Simulation summary

## ordered Sn$_{0.5}$Ge$_{0.5}$O$_2$ in No. 216
r²SCAN results
computed min. direct gap: 2.515 eV

## AlGa$_2$P$_3$ in No. 44, under an applied pressure of 8 GPa
PBE0@PBE results
computed min. direct gap: 3.180 eV